Within DFT (PBEsol), the (100) Ti$_{2}$CSi surface in Pmn2$_{1}$, #31 (4.5 Å thin film) is found to have a density of electronic states g(E) within roughly 0.2 eV on either side of the Fermi level of 0.728 states/eV per atom.

Within r2SCAN meta-GGA, ZrTi$_{2}$ in P$\bar{6}$m2, #187 is found to have a density of electronic states g(E) within roughly 0.2 eV on either side of the Fermi level of 1.036 states/eV per atom and a mean Fermi velocity ⟨v$_{F}$⟩ of 2.398 10⁵ m/s.

TaP$_{4}$ in P4/mmm, #123 was studied in DFT (PBE), where its density of electronic states g(E) within roughly 0.2 eV on either side of the Fermi level equals 0.401 states/eV per atom.

Within DFT (PBE), the (11$\bar{2}$0) TiNi$_{3}$Al$_{2}$ surface in P$\bar{3}$m1, #164 (8.2 Å thin film) is found to have a density of electronic states g(E) within roughly 0.2 eV on either side of the Fermi level of 0.584 states/eV per atom.

Within DFT-LDA, the (10-10) surface of hcp Ni in P63/mmc (4.3 Å film) is found to have a density of electronic states g(E) within roughly 0.2 eV on either side of the Fermi level of 2.119 states/eV per atom, an electron spin polarization in an energy window around E$_{F}$ of -82.92 % and a maximum atom-resolved spin moment of 0.772 μB.

the (100) NiCuAl surface in I4mm, #107 (7.3 Å thin film) was studied in DFT (PBEsol) (remark: doubtful), where its density of electronic states g(E) within roughly 0.2 eV on either side of the Fermi level equals 0.593 states/eV per atom.

TaSiC2 in R3m was studied in DFT (PBEsol), where its density of electronic states g(E) within roughly 0.2 eV on either side of the Fermi level equals 0.385 states/eV per atom and its mean Fermi velocity ⟨v$_{F}$⟩ equals 3.735 10⁵ m/s.

Within DFT-LDA, a sheet of ZrTe2 in P-3m1 (5 layers) is found to have a density of electronic states g(E) within roughly 0.2 eV on either side of the Fermi level of 0.343 states/eV per atom.

Within vdW-DF2, the (111) L12 PdAu$_{3}$ surface in Pm$\bar{3}$m, #221 (4.7 Å thin film) (remark: doubtful) is found to have a density of electronic states g(E) within roughly 0.2 eV on either side of the Fermi level of 0.551 states/eV per atom.

A sheet of NbW2S6 in Cm (1 layer) was studied in r2SCAN+rVV10, where its density of electronic states g(E) within roughly 0.2 eV on either side of the Fermi level equals 0.335 states/eV per atom.

Within DFT (PBEsol), the (100) SnSi$_{2}$CGe$_{2}$ surface in Imm2, #44 (7.5 Å thin film) (remark: doubtful) is found to have a density of electronic states g(E) within roughly 0.2 eV on either side of the Fermi level of 0.233 states/eV per atom.

the (110) HfTiGe$_{2}$Si$_{2}$ surface in F222, #22 (6.5 Å thin film) was studied in DFT-LDA, where its density of electronic states g(E) within roughly 0.2 eV on either side of the Fermi level equals 0.476 states/eV per atom.